When Y_Cu at the ESF on the (111) plane in Cu (copper) (space group #225) is calculated with PBEsol on r2SCAN geometries (remark: not checked against measurements), the ΔE_seg (site adjacent to the fault plane, nearest position, negative = segregation favored) is -0.075 eV.
We ran r2SCAN (VASP) on P_Ge at the ESF on the (111) plane in Ge (germanium) (space group #227) (q = +1) (remark: not checked against measurements) and found that its ΔE_seg (site adjacent to the fault plane, nearest position, negative = segregation favored) is -0.017 eV and its E_seg at the most stable site near the fault, negative for binding is -0.018 eV.
When Ge solute atom at an Ru lattice site, coherent TB on (10-11), in Ru (ruthenium) (space group #194) is calculated with RPBE on r2SCAN geometries (remark: not checked against measurements), the E_seg at the tighter in-plane site of the fault, negative for binding is -0.597 eV.
We ran r2SCAN (VASP) on Sc substituting for Si at the (0001) triple Shockley-type stacking fault, (5,3) in Zhdanov notation, in SiC (silicon carbide) (space group #186) (4H polytype, Zhdanov symbol read towards the Si-terminated face, charge state q = -1) (remark: not checked against measurements; uncertain by about 0.01 eV from the potential step across the fault) and found that its energy change on moving the guest from a bulk cubic site on its lower-energy side of the polar fault to the site nearest the fault plane (negative if bound) is 0.328 eV and its energy change on moving the guest from a bulk cubic site on its lower-energy side of the polar fault to the lowest-energy site near the fault (negative if bound) is 0.083 eV.
We ran PBEsol on r2SCAN geometries on carbon interstitial at an intrinsic-type stacking fault with (111) fault plane in Pt (platinum) (space group #225) (remark: not checked against measurements) and found that its segregation energy at the lowest-energy site in the fault (negative = bound) is -0.194 eV.
We ran HSE06 on r2SCAN geometries on interstitial Li at the prismatic stacking fault on (11-20) in AlN (space group P63mc) (with a shift of 1/2[1-101], charge +1) (remark: not checked against measurements) and found that its segregation energy at the lowest-energy site in the fault (negative = bound) is -1.097 eV.
When Ti_Au at the unstable stacking fault along the 1/6[11-2] slip path on (111) in Au (gold) (space group #225) is calculated with RPBE on r2SCAN geometries (remark: not checked against measurements), the ΔE_seg (site adjacent to the fault plane, nearest position, negative = segregation favored) is 0.097 eV and the E_seg at the most stable site near the fault, negative for binding is 0.007 eV.
When interstitial He at the I2 stacking fault on (0001) in CdS (space group P63mc) (charge 0) is calculated with PBEsol on r2SCAN geometries (remark: not checked against measurements), the segregation energy at the lowest-energy site in the fault (negative = bound) is 0.141 eV and the E_seg at the most stable site near the fault, negative for binding is -0.001 eV.
When Nb on Hf's site at the I2 stacking fault on (0001) in Hf (space group P63/mmc) is calculated with PBEsol on r2SCAN geometries (remark: not checked against measurements), the ΔE_seg (site adjacent to the fault plane, nearest position, negative = segregation favored) is -0.155 eV.
When Os solute atom at an Rh lattice site, coherent TB on (111), in Rh (rhodium) (space group #225) is calculated with RPBE on r2SCAN geometries (remark: not checked against measurements), the ΔE_seg (site adjacent to the fault plane, nearest position, negative = segregation favored) is -0.033 eV.
We ran r²SCAN on Ga on W's site at the coherent twin boundary on (112) in W (space group Im-3m) (remark: not checked against measurements) and found that its ΔE_seg (site adjacent to the fault plane, nearest position, negative = segregation favored) is 0.040 eV and its E_seg at the most stable site near the fault, negative for binding is -0.350 eV.
When Ni-terminated δ-Ni2Si(100) with Cl substituted for one Si atom 0.6 Å below the surface (b < a < c setting, Cl relaxes off-site) is calculated with r2SCAN+rVV10 on rescaled rev-vdW-DF2 geometries (remark: the same calculation in rev-vdW-DF2 missed its lab check on pure metals; reference state: metastable, as a structure with a displaced host atom lies lower), the impurity segregation energy, E(this site) − E(same site type 3.5 Å deep) is -3.74 eV.